Simulation summary

Q: What does LDA give for wurtzite GaN co-doped with Ca (16.7% of cation sites) and Nb (8.33% of cation sites) (stress-free, one quasi-random Ga36Ca8Nb4N48 cell) (remark: the same calculation in r2SCAN+rVV10 missed its lab check)?
A: The ε$_{xx}$^∞ (x ⊥ c) is 6.37 and the ε$_∞$,∥ is 6.48.

Q: What does LDA give for wurtzite GaN with 4.17% B on the cation sublattice ((0001) film at +1% biaxial strain, one quasi-random Ga46B2N48 cell) (remark: the same calculation in r2SCAN+rVV10 missed its lab check)?
A: The ε$_{xx}$^∞ (x ⊥ c) is 5.73 and the ε$_∞$,∥ is 5.83.

Task: estimate the r²SCAN+rVV10 result for wurtzite GaN with Lu on 8.33% of the cation sites ((0001) film at 0% biaxial strain, one quasi-random Ga44Lu4N48 cell) (remark: this method missed its lab check).
Answer: ε$_{xx}$^∞ (x ⊥ c) 5.52 and ε$_∞$,∥ 5.69

Task: estimate the HSE06 result for wurtzite GaN with Be on 4.17% of the cation sites and Ti on 4.17% of the cation sites (stress-free, one quasi-random Ga44Be2Ti2N48 cell) (remark: the same calculation in r2SCAN+rVV10 missed its lab check).
Answer: ε$_{xx}$^∞ (x ⊥ c) 5.18 and ε$_∞$,∥ 5.34

Q: What does r2SCAN give for wurtzite ZnO with Ca on 25% of the cation sites ((0001) film at +1% biaxial strain, one quasi-random Zn36Ca12O48 cell) (remark: the same calculation in r2SCAN+rVV10 missed its lab check)?
A: The ε$_{xx}$^∞ (x ⊥ c) is 3.92 and the ε$_∞$,∥ is 3.91.

Task: estimate the PBEsol result for wurtzite GaN co-doped with Sr (25% of cation sites) and Zr (25% of cation sites) (stress-free, one quasi-random Ga24Sr12Zr12N48 cell) (remark: the same calculation in r2SCAN+rVV10 missed its lab check).
Answer: ε$_{xx}$^∞ (x ⊥ c) 6.94 and ε$_∞$,∥ 6.93

Task: estimate the LDA result for O-doped wurtzite Ga$_{0.75}$Sc$_{0.25}$N with O on 6.25% of anion sites and charge-compensating vacancies on 2.08% of cation sites (stress-free, one quasi-random Ga35Sc12N45O3 cell) (remark: the same calculation in r2SCAN+rVV10 missed its lab check).
Answer: ε$_{xx}$^∞ (x ⊥ c) 5.89 and ε$_∞$,∥ 6.05

Task: estimate the r2SCAN result for wurtzite AlN with 8.33% Gd on the cation sublattice ((0001) film at 0% biaxial strain, one quasi-random Al44Gd4N48 cell) (remark: the same calculation in r2SCAN+rVV10 missed its lab check).
Answer: ε$_{xx}$^∞ (x ⊥ c) 4.51 and ε$_∞$,∥ 4.67

Task: estimate the r²SCAN+rVV10 result for wurtzite AlN with Mg on 16.7% of the cation sites and Ta on 8.33% of the cation sites ((0001) film at -2% biaxial strain, one quasi-random Al36Mg8Ta4N48 cell) (remark: this method missed its lab check).
Answer: ε$_{xx}$^∞ (x ⊥ c) 4.55 and ε$_∞$,∥ 4.81

Task: estimate the PBEsol result for wurtzite AlN co-doped with Mg (16.7% of cation sites) and Si (16.7% of cation sites) ((0001) film at +3% biaxial strain, one quasi-random Al32Mg8Si8N48 cell) (remark: the same calculation in r2SCAN+rVV10 missed its lab check).
Answer: ε$_{xx}$^∞ (x ⊥ c) 4.71 and ε$_∞$,∥ 4.88

Task: estimate the LDA result for wurtzite Al$_{0.75}$Sc$_{0.25}$N co-doped with Mg (8.33% of cation sites) and Ti (8.33% of cation sites) (stress-free, one quasi-random Al28Sc12Ti4Mg4N48 cell) (remark: the same calculation in r2SCAN+rVV10 missed its lab check).
Answer: ε$_{xx}$^∞ (x ⊥ c) 5.58 and ε$_∞$,∥ 6.00

Q: What does PBEsol give for wurtzite GaN co-doped with Zn (25% of cation sites) and Nb (12.5% of cation sites) (stress-free, one quasi-random Ga30Zn12Nb6N48 cell) (remark: the same calculation in r2SCAN+rVV10 missed its lab check)?
A: The ε$_{xx}$^∞ (x ⊥ c) is 6.95 and the ε$_∞$,∥ is 7.41.

Task: estimate the r2SCAN result for wurtzite GaN with In on 33.3% of the cation sites ((0001) film at +3% biaxial strain, one quasi-random Ga32In16N48 cell) (remark: the same calculation in r2SCAN+rVV10 missed its lab check).
Answer: ε$_{xx}$^∞ (x ⊥ c) 6.51 and ε$_∞$,∥ 6.51

Task: estimate the PBEsol result for wurtzite AlN co-doped with Sr (8.33% of cation sites) and Si (8.33% of cation sites) (stress-free, one quasi-random Al40Sr4Si4N48 cell) (remark: the same calculation in r2SCAN+rVV10 missed its lab check).
Answer: ε$_{xx}$^∞ (x ⊥ c) 4.87 and ε$_∞$,∥ 5.05

Task: estimate the r2SCAN result for wurtzite GaN co-doped with Mg (25% of cation sites) and Si (25% of cation sites) (stress-free, one quasi-random Ga24Mg12Si12N48 cell) (remark: the same calculation in r2SCAN+rVV10 missed its lab check).
Answer: ε$_{xx}$^∞ (x ⊥ c) 4.82 and ε$_∞$,∥ 4.97

Q: What does r²SCAN+rVV10 give for wurtzite AlN co-doped with Sr (4.17% of cation sites) and Ti (4.17% of cation sites) (stress-free, one quasi-random Al44Sr2Ti2N48 cell) (remark: this method missed its lab check)?
A: The ε$_{xx}$^∞ (x ⊥ c) is 4.49 and the ε$_∞$,∥ is 4.70.

Q: What does LDA give for wurtzite GaN with Sb on 25% of the cation sites (stress-free, one quasi-random Ga36Sb12N48 cell) (remark: the same calculation in r2SCAN+rVV10 missed its lab check; the gap is narrow, which makes responses unsure)?
A: The ε$_{xx}$^∞ (x ⊥ c) is 8.98 and the ε$_∞$,∥ is 9.60.

Q: What does LDA give for wurtzite AlN co-doped with Mg (12.5% of cation sites) and Mo (4.17% of cation sites) (stress-free, one quasi-random Al40Mg6Mo2N48 cell) (remark: the same calculation in r2SCAN+rVV10 missed its lab check)?
A: The ε$_{xx}$^∞ (x ⊥ c) is 5.07 and the ε$_∞$,∥ is 5.62.

Q: What does LDA give for wurtzite Al0.67Sc0.33N with Ga on 16.7% of the cation sites ((0001) film at -1% biaxial strain, one quasi-random Al24Sc16Ga8N48 cell) (remark: the same calculation in r2SCAN+rVV10 missed its lab check)?
A: The ε$_{xx}$^∞ (x ⊥ c) is 5.53 and the ε$_∞$,∥ is 5.80.

Q: What does HSE06 give for wurtzite ZnO co-doped with Li (4.17% of cation sites) and Al (4.17% of cation sites) (stress-free, one quasi-random Zn44Li2Al2O48 cell) (remark: the same calculation in r2SCAN+rVV10 missed its lab check)?
A: The ε$_{xx}$^∞ (x ⊥ c) is 3.62 and the ε$_∞$,∥ is 3.67.

Task: estimate the PBEsol result for w-AlN with 12.5% of the cation sites occupied by Mg and 12.5% by Hf (dopants in every other c-plane only) (stress-free, Al36Mg6Hf6N48 cell) (remark: the same calculation in r2SCAN+rVV10 missed its lab check).
Answer: ε$_{xx}$^∞ (x ⊥ c) 5.10 and ε$_∞$,∥ 5.31

Q: What does r²SCAN+rVV10 give for wurtzite AlN co-doped with Ca (4.17% of cation sites) and Hf (4.17% of cation sites) (stress-free, one quasi-random Al44Ca2Hf2N48 cell) (remark: this method missed its lab check)?
A: The ε$_{xx}$^∞ (x ⊥ c) is 4.39 and the ε$_∞$,∥ is 4.60.

Task: estimate the HSE06 result for wurtzite Al$_{0.67}$Sc$_{0.33}$N co-doped with Zn (2.08% of cation sites) and Hf (2.08% of cation sites) (stress-free, one quasi-random Al30Sc16HfZnN48 cell) (remark: the same calculation in r2SCAN+rVV10 missed its lab check).
Answer: ε$_{xx}$^∞ (x ⊥ c) 4.81 and ε$_∞$,∥ 5.05

Q: What does LDA give for wurtzite AlN co-doped with Ca (8.33% of cation sites) and Si (8.33% of cation sites) ((0001) film at -3% biaxial strain, one quasi-random Al40Ca4Si4N48 cell) (remark: the same calculation in r2SCAN+rVV10 missed its lab check)?
A: The ε$_{xx}$^∞ (x ⊥ c) is 4.61 and the ε$_∞$,∥ is 4.88.

Task: estimate the HSE06 result for wurtzite GaN with 41.7% Er on the cation sublattice (stress-free, one quasi-random Ga28Er20N48 cell) (remark: the same calculation in r2SCAN+rVV10 missed its lab check).
Answer: ε$_{xx}$^∞ (x ⊥ c) 5.60 and ε$_∞$,∥ 5.69

Q: What does LDA give for wurtzite Al$_{0.67}$Sc$_{0.33}$N with Zn on 4.17% of the cation sites and O on 4.17% of the anion sites (stress-free, one quasi-random Al30Sc16Zn2N46O2 cell) (remark: the same calculation in r2SCAN+rVV10 missed its lab check)?
A: The ε$_{xx}$^∞ (x ⊥ c) is 5.37 and the ε$_∞$,∥ is 5.72.

Task: estimate the PBEsol result for wurtzite GaN with 8.33% Sc on the cation sublattice ((0001) film at 0% biaxial strain, one quasi-random Ga44Sc4N48 cell) (remark: the same calculation in r2SCAN+rVV10 missed its lab check).
Answer: ε$_{xx}$^∞ (x ⊥ c) 5.95 and ε$_∞$,∥ 6.14

Task: estimate the HSE06 result for wurtzite AlN co-doped with In (12.5% of cation sites) and Gd (12.5% of cation sites) (stress-free, one quasi-random Al36In6Gd6N48 cell) (remark: the same calculation in r2SCAN+rVV10 missed its lab check).
Answer: ε$_{xx}$^∞ (x ⊥ c) 4.79 and ε$_∞$,∥ 4.95

Q: What does LDA give for wurtzite ZnO doped with Ti (4.17% of cation sites), charge-compensated by cation vacancies (4.17% of cation sites) (stress-free, one quasi-random Zn44Ti2O48 cell) (remark: the same calculation in r2SCAN+rVV10 missed its lab check)?
A: The ε$_{xx}$^∞ (x ⊥ c) is 4.76 and the ε$_∞$,∥ is 4.83.

Task: estimate the PBEsol result for wurtzite GaN with Zn on 33.3% of the cation sites and Nb on 16.7% of the cation sites (stress-free, one quasi-random Ga24Zn16Nb8N48 cell) (remark: the same calculation in r2SCAN+rVV10 missed its lab check).
Answer: ε$_{xx}$^∞ (x ⊥ c) 7.40 and ε$_∞$,∥ 7.87

Task: estimate the LDA result for wurtzite GaN co-doped with Li (8.33% of cation sites) and P (8.33% of cation sites) (stress-free, one quasi-random Ga40Li4P4N48 cell) (remark: the same calculation in r2SCAN+rVV10 missed its lab check).
Answer: ε$_{xx}$^∞ (x ⊥ c) 5.72 and ε$_∞$,∥ 5.96

Q: What does r2SCAN give for wurtzite GaN with 4.17% Gd on the cation sublattice (stress-free, one quasi-random Ga46Gd2N48 cell) (remark: the same calculation in r2SCAN+rVV10 missed its lab check)?
A: The ε$_{xx}$^∞ (x ⊥ c) is 5.52 and the ε$_∞$,∥ is 5.66.